Formula; Space group; Case; Method; Remark; Result
O vacancy with added 2 H near the interface of SiO2 on the polar faces of 4H-SiC; -; 0.7 Å into the amorphous SiO2 from interface 2, the C face, (000-1), of 4H-SiC against SiO2; TASK; "one site in one model; a metastable level in HSE06; the passivant doesn't stay bonded at the defect; its depth differs with its charge; the same calculation in HSE06 missed its lab check"; ε(+2/+1) − E_VBM, 4H-SiC 1.51 eV
reaction Rh(cod)(Cp)* → Rh(cyclo[CH2CH2CHCHCH2CHCHCH])(Cp)* + H* on Rh(111) precovered with 7.6 CO per nm²; -; 1.57 nm² cell, cod: 1,5-cyclooctadiene; harmonic transition-state theory on optB88-vdW//rev-vdW-DF2; "the same calculation in rev-vdW-DF2 missed its lab check on clean surfaces' barriers; the barrier may be too high, as the path starts above the reactants' lowest state; any barrier to entering the layer is left out; may be too fast, as any rise to the separated fragments isn't counted"; log10 of the reactive sticking probability at 300 °C, assuming no blocking by the layer 0.0
amorphous InGaZnO4 of low density (5.53 g/cm³); -; "Ga atom (bonded to 4 O; 3.01 Å from the defect) at an O vacancy with one H 2.5 Å away (charge -1; as H on metal; the missing O was bonded to 4 In; the metals nearest to the vacant site are In at 1.9 Å, In at 2.0 Å, In at 2.5 Å, In at 2.7 Å and Ga at 3.6 Å)"; r²SCAN; "such values missed their lab check; a learned potential made the glass; metals trap two of the electrons, and in HSE06 such forms are almost never as stable as charge +1; includes a lasting rearrangement of the glass"; "⁷¹Ga quadrupole coupling C_Q (eQV_zz/h) 11.6 MHz; EFG tensor asymmetry 0.86"
Si-Si bond cleavage in Si(SiH₃)F₂-SiH₃ (a cluster model of silicon) by HF₂⁻ in aqueous solution; -; 4 further explicit waters, etchant at 1 mol/L, an alternative to the lowest path found, associative path; r2SCAN-D4/SMD//B3LYP-D4; "this method missed its lab check; rough, as a constrained structure stands in for a saddle"; free energy of activation ΔG_act (25 °C, max. rise from reactants or any prior minimum) 56.1 kJ mol⁻¹
reaction Co(tmeda)Cl2* + Si(CH3)3* → Co(tmeda)Cl* + SiCl(CH3)3* on Co(0001); -; tmeda: tetramethylethylenediamine; rev-vdW-DF2; "this method missed its lab check; a bond is so stretched that an adsorbate may be little more than its pieces; the barrier may be far too high, as the path may not begin at the reactant's lowest pose; the path may not begin at the reactant's pose; only an estimate, as no saddle converged"; activation energy relative to the separately adsorbed reactants 1.88 eV
C; Fd3̄m; gallium on a lattice site (GaC), charge 0, spin 1/2, about C3v symmetry, nucleus: C with 4 C at 1.52 to 1.56 Å, 4.17 Å from the atom with the most spin, mean of 3 alike; DD-PBE0 on HSE06 geometries; -; "carbon-13 contact hyperfine coupling 2.26 MHz; dipolar ¹³C hyperfine coupling constant T (A∥ = a_iso + 2T) 2.53 MHz; net unpaired spin inside the atomic Voronoi polyhedron 0.016 electrons"
amorphous indium gallium zinc oxide with an atomic ratio of In:Ga:Zn = 1:3:6; -; "O atom (bonded to 1 In and 2 Zn; 2.88 Å from the defect) at an O vacancy holding two H (charge +2; as one H on metal and a hydroxyl; the missing O was bonded to 4 Zn; nearest metals Zn at 1.8 Å, Zn at 2.1 Å, Zn at 2.7 Å, Zn at 2.9 Å and Ga at 3.5 Å)"; LAK on r2SCAN geometries; "such values missed their lab check; a learned potential made the glass"; ¹⁷O NMR quadrupolar coupling parameter C_Q 4.29 MHz
a Ga dangling bond (backed by three N) near the interface of SiO2 on the polar faces of GaN; -; 0.7 Å into the GaN from interface 1, the Ga face, (0001), of GaN against SiO2, total charge 0, reaction: Ga• + NH3 → Ga-NH2 + H; RPBE + transition-state theory with a kT/h prefactor; "one path at one site in one model; the released atom ends up bonded, not free; only one step of a longer route, starting from an intermediate; not checked against measurements"; "log10(k_forward [s⁻¹]), ZPE included, at 125 °C -3.0; log10(k_forward [s⁻¹]), ZPE included, at 400 °C 3.7; log10 kr (s⁻¹, ZPE-corrected, T = 125 °C) 10.2; log10 kr (s⁻¹, ZPE-corrected, T = 400 °C) 11.6"
single Au adatom at a close-packed step on the Ta(110) surface; -; -; transition-state theory on PBEsol; "the same calculation in r2SCAN+rVV10 missed its lab check on barriers; a lower route may have been missed"; "step-down hop rate per path at 25 °C 33000 s⁻¹; step-down hop rate per path at 100 °C 1e+06 s⁻¹; step-down hop rate per path at 250 °C 5.1e+07 s⁻¹; step-down hop rate per path at 400 °C 4.5e+08 s⁻¹"
(101) α-cristobalite SiO₂ bearing 4.9 NH₂ groups per nm²; -; etch step (*O)3Si(NH2) + HF(g) + NH3(g) → (*O)3SiF + NH3(g) + NH3(g) (HF replacing NH2, with NH3 as the proton's relay), 1.63 nm² cell; r2SCAN+rVV10; the surface is metastable, as it has a lower form; change in outward dipole moment per cell after the reaction step and removal of any gaseous product, relative to the surface before the step -0.25 e Å
O vacancy close to the Ge(110)/GeO₂ interface; -; 0.6 Å into the amorphous GeO2 from interface 1, at a site bonded to 2 Ge; HISS; "one site in one model; the same calculation in HSE06 missed its lab check"; U_eff (q = +1) -0.23 eV
dmap + HCOOH → Hdmap + HCOO, all adsorbed on Ni(111); -; Hdmap: 1-dimethylamino-2-propanol, dmap: 1-dimethylamino-2-propoxide; harmonic transition-state theory on r2SCAN+rVV10//rev-vdW-DF2; "the same calculation in rev-vdW-DF2 missed its lab check on barriers; no saddle was found on the path"; "log10 of the forward rate constant in site⁻¹ s⁻¹ at 200 °C and unit coverages 10.2; log10 of the forward rate constant in site⁻¹ s⁻¹ at 300 °C and unit coverages 10.7; log10 of the forward rate constant in site⁻¹ s⁻¹ at 400 °C and unit coverages 11.0; log10 of the reverse rate coefficient in s⁻¹ per surface site at 300 °C, for unit coverages of the reacting species 12.3"